First-principles data

Crystal, Symmetry, Theory, Result
GaCe3Br3, Pm-3m, r²SCAN+rVV10, interband imaginary permittivity ε″ at 0.5 eV 21; interband imaginary permittivity ε″ at 0.75 eV 14; interband imaginary permittivity ε″ at 1 eV 15; interband imaginary permittivity ε″ at 1.25 eV 11; interband imaginary permittivity ε″ at 1.5 eV 12; interband imaginary permittivity ε″ at 2 eV 7.4
GaMn3Li2O8, C2/m, HSE06, theoretical E_g 2.29 eV
Al2ZnAg4, R-3m, r2SCAN, small-sphere absorption in water over the 400–700 nm range 21 μm²/μm³; small-sphere absorption in water over the 700–1350 nm range 1.7 μm²/μm³
Au3La2Ge, Pmm2, r2SCAN, unscreened free-carrier plasma energy ħω_p 3.60 eV; smallest principal value of unscreened ħω_p 2.96 eV; lowest-energy plasmon 12.46 eV; quasi-static Q_LSPR (−ε_1/ε_2) at 633 nm 0.17; solar absorptance α_s (opaque) 45 %; luminous transmittance of a 10 nm thick film 34 %
BaRu3Sn6, Cmcm, r2SCAN, density of states at the Fermi level 0.41 per eV per atom
In4Ni15V, P4/mmm, r2SCAN, V_zz(V) 0.76 ×10²¹ V/m²; asymmetry parameter of the electric field gradient at V 0.00; V quadrupolar coupling constant C_Q (absolute value) 0.952 MHz; highest pure quadrupole resonance frequency of vanadium 0.204 MHz
GaIrFe4, P4/mmm, r2SCAN, spectral width of the hyperbolic regime 0.00 eV; mean imaginary dielectric constant ε₂ due to interband transitions at wavelengths of 800 to 2500 nm 35
Ga3O7As, R3m, r2SCAN, incompressibility 160 GPa